When Mg2SnGeO6 (space group R3) (at 4 GPa) is calculated with DFT-r2SCAN, the theoretical band gap is 4.08 eV.
When tetragonal La2ScAlO6 (space group P4/mmm, tetragonal) is calculated with MACE-MPA-0 (machine-learned potential) (remark: without LO-TO splitting), the highest zone-center phonon is 711 cm-1.
We ran GFN1-xTB (tight binding) on GeSi4C5 (space group P3m1) (-0.5% biaxial strain in the (0001) plane) and found that its volume is 11.4 Å³/atom.
We ran DFT-PBE on orthorhombic PtCo3Si4 (space group Amm2, orthorhombic) (+3.38% shear strain between [100] and [001]) and found that its theoretical band gap is 0.00 eV.